DFT results

According to LDA, Nowotny–Juza lithium zinc arsenide has a theoretical smallest valence-to-conduction band gap at the same k-point of 0.759 eV. Experiment gives LiZnAs (F-43m) a band gap of 1.5 eV (direct).